Q: What does r2SCAN meta-GGA give for an O atom (bonded to 1 In, 2 Ga and 1 Zn; 3.82 Å from the defect) at interstitial H (charge -1; as H on metal; nearest metals Zn at 1.7 Å, In at 1.8 Å, Ga at 2.5 Å, Zn at 3.3 Å and Zn at 3.3 Å) in a-InGaZnO$_4$ (cooling rate 270 K/ps) (remark: such values missed their lab check; a learned potential made the glass; usually not the lowest form at this charge)?
A: The ¹⁷O NMR quadrupolar coupling parameter C_Q is 2.18 MHz and the asymmetry η$_Q$ of the quadrupole coupling tensor is 0.83.

Q: What does r²SCAN-D4//ωB97X-D3(BJ) give for the gas-phase ion-pair formation e⁻ + HOCH2CH2OH → CH2OH⁺ + CH2OH⁻ + e⁻ (parent molecule: ethylene glycol) (remark: not checked against measurements)?
A: The E$_{th}$ (thermochemical, 0 K) is 11.40 eV.